First-principles data

Formula, Case, Method, Remark, Result
Ga2O3 with an amorphous structure, "O atom (neighbours Ga at 1.85 Å (which has 4 O), Ga at 1.86 Å (4 O), Ga at 1.92 Å (5 O)), melt-quench model no. 5, without defects, 1 eV smearing, energy calibration from the experimental ZnO peak position", LAK with a full core hole on r2SCAN geometries, not checked against measurements; a learned potential made the glass, O K-edge XAS peak cross-section (1st of 2 peaks) 1.28 Mb; O K-edge absorption cross section at the 2nd of 2 peaks 0.97 Mb
amorphous In-Ga-O with In:Ga = 1:2, "O atom (neighbours Ga at 1.83 Å (which has 4 O), In at 2.08 Å (5 O), In at 2.20 Å (6 O)), melt-quench model no. 3, without defects, 1 eV smearing, energy calibration from the experimental ZnO peak position", r2SCAN with a full core hole, not checked against measurements; a learned potential made the glass, O K-edge XAS peak cross-section (1st of 2 peaks) 0.88 Mb; O K-edge absorption cross section at the 2nd of 2 peaks 1.16 Mb
amorphous In-Ga-O with In:Ga = 3:1, "O atom (neighbours In at 2.06 Å (which has 6 O), In at 2.11 Å (6 O), In at 2.20 Å (6 O), In at 2.27 Å (5 O)), melt-quench model no. 5, without defects, 1 eV smearing, energy calibration from the experimental ZnO peak position", LAK with a full core hole on r2SCAN geometries, not checked against measurements; a learned potential made the glass, O K-edge XAS peak cross-section (1st of 2 peaks) 1.08 Mb; O K-edge absorption cross section at the 2nd of 2 peaks 0.81 Mb
amorphous oxide with a metal composition of In:Ga:Zn = 1:1:2, "O atom (neighbours Zn at 1.88 Å (which has 4 O), Zn at 2.04 Å (4 O), In at 2.12 Å (6 O), Zn at 2.14 Å (5 O)), melt-quench model no. 6, without defects, 1 eV smearing, energy calibration from the experimental ZnO peak position", LAK with a full core hole on r2SCAN geometries, not checked against measurements; a learned potential made the glass, "O K-edge XAS peak cross-section (1st of 4 peaks) 0.99 Mb; O K-edge absorption cross section at the 2nd of 4 peaks 0.89 Mb; σ_peak (O K-edge XAS, peak 3 of 4) 0.79 Mb; O K-edge NEXAFS peak height (absolute cross section, 4th of 4 peaks) 0.36 Mb"